Calculated properties

crystal & system & functional & remark & result \\
\hline
monoclinic (P21/c) HfO2 with La on 6.25% of the cation sites and compensating vacancies on 1.56% of the O sites & stress-free, one quasi-random Hf30La2O63 cell & PBEsol & not checked against measurements & mean optical permittivity 4.94 \\
amorphous SiO$_2$ film surface with an areal OH density of 4.1/nm² & (2,4-dimethylpentadienyl)(ethylcyclopentadienyl)ruthenium adsorbed on a full inhibitor layer of butylphosphonic acid (bound by BuPO3H2 + OH* → PC4H10O3* + H2O; 3.4 per nm²), less one molecule per cell,, 10 Pa gas pressure, 1.45 nm² cell & transition-state theory on r2SCAN+rVV10 & not checked against measurements; one patch of a glass that a learned potential made; the slab has a lower form; with estimated vibrations & log10 of the equilibrium fractional coverage by the intact molecule, ignoring reactions (250 °C) -7.1 \\
the reaction SiHOH* → SiOH* + H* on Si-terminated tetragonal WSi2(112) & - & optB88-vdW//rev-vdW-DF2 & the same calculation in rev-vdW-DF2 missed its lab check; the barrier may be too low, as DFT didn't follow the whole path & activation barrier from the adsorbed reactant 0.68 eV \\
wurtzite ZnO with 41.7% Ca on the cation sublattice & fully relaxed Zn$_{28}$Ca$_{20}$O$_{48}$ supercell, one special quasi-random structure & HSE06 & not checked against measurements & longitudinal sound speed along c at open circuit 5.70 km/s \\